DFT results

revPBE predicts that B2 MoTa (using the WMo cell parameters) has a near-Fermi-level density of states (DOS, window half-width ≈ 0.2 eV) of 0.559 states/eV per atom, a Fermi-surface average of vF of 8.369 10⁵ m/s, a polarization-averaged intraband plasma energy of 8.336 eV and a bulk resistivity × MFP, directional mean of 6.531 10⁻¹⁶ Ω m².
GGA-PBEsol gives OsS2 (#136) a near-Fermi-level density of states (DOS, window half-width ≈ 0.2 eV) of 0.275 states/eV per atom.
r²SCAN predicts that TiMoN2 (P-6m2) has a near-Fermi-level density of states (DOS, window half-width ≈ 0.2 eV) of 0.553 states/eV per atom, a Fermi-surface average of vF of 2.476 10⁵ m/s, a polarization-averaged intraband plasma energy of 3.470 eV, an in-plane Drude plasma frequency of 3.722 eV, a Drude plasma energy ħω_p along the c axis of 2.902 eV and a bulk resistivity × MFP, directional mean of 11.30 10⁻¹⁶ Ω m².
SCAN gives ZrC2 (P6/mmm) (on the lattice of ZrB2) a near-Fermi-level density of states (DOS, window half-width ≈ 0.2 eV) of 0.306 states/eV per atom and a Fermi-surface average of vF of 8.363 10⁵ m/s.
GGA-PBE predicts that Y2B (R-3m) (on the lattice of Y2C) has a near-Fermi-level density of states (DOS, window half-width ≈ 0.2 eV) of 1.708 states/eV per atom and a Fermi-surface average of vF of 1.944 10⁵ m/s.
r²SCAN predicts that Al6Ca (#221) has a near-Fermi-level density of states (DOS, window half-width ≈ 0.2 eV) of 0.129 states/eV per atom.
GGA-PBEsol gives rock-salt ScS (Fm-3m) a near-Fermi-level density of states (DOS, window half-width ≈ 0.2 eV) of 0.506 states/eV per atom, a Fermi-surface average of vF of 7.537 10⁵ m/s, a Hill-averaged shear modulus GH of 59.88 GPa, a modulus of elasticity (Hill average) of 152.2 GPa, a stiffness matrix element C11 of 272.8 GPa and a stiffness matrix element C12 of 29.85 GPa.
GGA-PBEsol predicts that hcp Y (P63/mmc) has a near-Fermi-level density of states (DOS, window half-width ≈ 0.2 eV) of 1.943 states/eV per atom, a Fermi-surface average of vF of 2.592 10⁵ m/s, a Hill-averaged shear modulus GH of 26.70 GPa, a modulus of elasticity (Hill average) of 66.17 GPa, a stiffness matrix element C11 of 76.85 GPa and a stiffness matrix element C12 of 23.54 GPa. In experiments on it, the shear modulus is 25.5 GPa (α), the Young's modulus is 64.8 GPa (hcp), the C11 is 77.9 GPa (hcp, single crystal, 300 K) and the C12 is 28.5 GPa (hexagonal, single crystal, 298 K, adiabatic).
vdW-DF2 gives GaLi (#227) (biaxial ε∥ = -1%, (001) plane) (remark: doubtful) a near-Fermi-level density of states (DOS, window half-width ≈ 0.2 eV) of 0.179 states/eV per atom.
r²SCAN predicts that tetragonal CsO2 (I4/mmm) (+3% biaxial strain in the (110) plane, other dimensions held) has a near-Fermi-level density of states (DOS, window half-width ≈ 0.2 eV) of 2.278 states/eV per atom, a Fermi-surface average of vF of 0.814 10⁵ m/s, a polarization-averaged intraband plasma energy of 1.632 eV, a bulk resistivity × MFP, directional mean of 15.10 10⁻¹⁶ Ω m², a ΔE vs. the undeformed cell of 7.601 meV per atom and a half-trace of the in-plane stress tensor (compression negative) of 1.446 GPa.
r²SCAN gives Cu2NbTi (#187) a near-Fermi-level density of states (DOS, window half-width ≈ 0.2 eV) of 0.982 states/eV per atom, a polarization-averaged intraband plasma energy of 4.478 eV, an in-plane Drude plasma frequency of 4.621 eV, a Drude plasma energy ħω_p along the c axis of 4.178 eV, a bulk resistivity × MFP, directional mean of 9.687 10⁻¹⁶ Ω m² and an in-plane ρλ product of 8.725 10⁻¹⁶ Ω m².
r²SCAN gives face-centered cubic Ag ([110]–[001] shear strain: +3%) a near-Fermi-level density of states (DOS, window half-width ≈ 0.2 eV) of 0.256 states/eV per atom, a Fermi-surface average of vF of 14.69 10⁵ m/s, a polarization-averaged intraband plasma energy of 9.329 eV, a bulk resistivity × MFP, directional mean of 8.521 10⁻¹⁶ Ω m² and a shear component of the stress tensor of 0.787 GPa. Measurements on unstrained Ag (Fm-3m) find a plasma energy of 9.1 eV (Drude model parameter).